Crystal & Space group & System & Theory & Result & experimental value \\
\hline
antiperovskite Sc3InB & Pm-3m & - & r2SCAN meta-GGA & density 4.22 g/cm³; energy above competing phases 83 meV/atom; cohesive energy 4.62 eV/atom; states at Fermi level 0.83 per eV per atom & - \\
CuZn3Ni36O40 & P-1 & - & HSE06 hybrid DFT & density 6.83 g/cm³; energy above competing phases 18 meV/atom & - \\
Sr$_3$Al$_2$O$_6$ (tristrontium aluminate) & P1 & - & r2SCAN meta-GGA & density 4.02 g/cm³; energy above competing phases 27 meV/atom; cohesive energy 5.88 eV/atom & - \\
W$_5$N$_6$ & P6$_3$/mcm & - & r2SCAN meta-GGA & density 14.41 g/cm³; energy above competing phases 10 meV/atom; cohesive energy 6.74 eV/atom; states at Fermi level 0.07 per eV per atom & - \\
pyrite-type PtBi2 & Pa-3 & - & r2SCAN meta-GGA & density 13.13 g/cm³; energy above competing phases 13 meV/atom; cohesive energy 3.68 eV/atom; states at Fermi level 0.28 per eV per atom & density = 13.526 g/cm³ (pyrite, 298 K) \\
ScPd$_3$Sn & Cmcm & - & r2SCAN meta-GGA & density 9.49 g/cm³; energy above competing phases 4 meV/atom; cohesive energy 4.72 eV/atom; states at Fermi level 0.42 per eV per atom & - \\
Cu$_8$Ir(BC$_2$N$_2$)(BC$_4$N$_4$)$_7$(CN)N & P1 & - & r2SCAN meta-GGA & density 2.11 g/cm³; energy above competing phases 540 meV/atom; cohesive energy 5.70 eV/atom & - \\
Ba$_2$Rh$_{12}$Sb$_7$ & P$\bar{6}$ & - & r2SCAN meta-GGA & density 9.82 g/cm³; energy above competing phases 27 meV/atom; cohesive energy 4.69 eV/atom; states at Fermi level 0.72 per eV per atom & - \\
Pr$_2$Pt$_3$Ga$_5$ & Ibam & - & r2SCAN meta-GGA & density 10.57 g/cm³; energy above competing phases -27 meV/atom; states at Fermi level 0.48 per eV per atom & - \\
AgCuHgSiSe$_4$ & I$\bar{4}$ & - & r2SCAN meta-GGA & density 6.18 g/cm³; energy above competing phases 8 meV/atom; cohesive energy 3.08 eV/atom & - \\
ZrFe15P64 & C2 & - & r2SCAN meta-GGA & density 4.19 g/cm³; cohesive energy 3.95 eV/atom & - \\
InSbTe$_4$ & C2/m & - & r²SCAN+rVV10 & density 6.67 g/cm³; energy above competing phases 94 meV/atom; cohesive energy 2.69 eV/atom; states at Fermi level 0.53 per eV per atom & - \\
Ba3Ti2O7 & I4/mmm & - & r2SCAN meta-GGA & density 6.01 g/cm³; energy above competing phases 7 meV/atom; cohesive energy 6.28 eV/atom & - \\
SrHg$_{12}$Cd$_{11}$O$_{24}$ & C2/m & - & r²SCANh & density 8.71 g/cm³; energy above competing phases 4 meV/atom & - \\
ZrNbSb & Pnma & - & r2SCAN meta-GGA & density 8.08 g/cm³; energy above competing phases 7 meV/atom; cohesive energy 5.51 eV/atom; states at Fermi level 0.45 per eV per atom & - \\
TiNiAs & Pnma & - & r2SCAN meta-GGA & density 7.39 g/cm³; energy above competing phases -37 meV/atom; cohesive energy 4.88 eV/atom; states at Fermi level 0.66 per eV per atom & - \\
SrCaSn & Pnma & - & r²SCAN+rVV10 & density 3.96 g/cm³; energy above competing phases -36 meV/atom; cohesive energy 3.36 eV/atom & - \\
Ag$_{16}$Hg$_7$FeSn$_8$Se$_{32}$ & Cm & - & r²SCAN+rVV10 & density 6.32 g/cm³; energy above competing phases 19 meV/atom; cohesive energy 3.00 eV/atom & - \\
beta-CsBiS$_2$ & P2$_1$/c & - & r2SCAN meta-GGA & density 4.86 g/cm³; energy above competing phases 10 meV/atom; cohesive energy 3.11 eV/atom & - \\
MgSnF$_6$ (magnesium hexafluorostannate) & R$\bar{3}$ & - & r²SCAN+rVV10 & density 4.21 g/cm³; energy above competing phases -87 meV/atom; cohesive energy 4.54 eV/atom & - \\
Ba$_3$CdGa & Cmcm & - & r²SCAN+rVV10 & density 4.63 g/cm³; energy above competing phases 43 meV/atom; cohesive energy 2.52 eV/atom; states at Fermi level 0.80 per eV per atom & - \\
In$_{32}$C & Pm$\bar{3}$m & NSP calculation & r2SCAN meta-GGA & density 7.23 g/cm³; cohesive energy 2.46 eV/atom; states at Fermi level 0.432 per eV per atom & - \\
In$_5$As$_3$S$_3$ & Cm & - & r2SCAN meta-GGA & density 4.81 g/cm³; energy above competing phases 29 meV/atom; cohesive energy 3.21 eV/atom & - \\
CaNi$_4$C & Cmcm & - & r2SCAN meta-GGA & density 5.21 g/cm³; energy above competing phases 434 meV/atom; cohesive energy 4.41 eV/atom; states at Fermi level 0.54 per eV per atom & - \\